Calculated properties

Crystal, Symmetry, System, Functional, Calculated band gap [eV]
GeSi7, "Pm, no. 6", "+2.4% uniaxial strain along [001], other dimensions held", B3PW91, 1.26
ScCu3Se3, R-3, -1.5% biaxial strain in the (0001) plane, vdW-DF-cx, 0.83
PbSn, "I-4m2, no. 119", at 1 GPa, LDA, 0.00
YLuO3, "P3m1, no. 156", -, PBE0@PBE, 6.61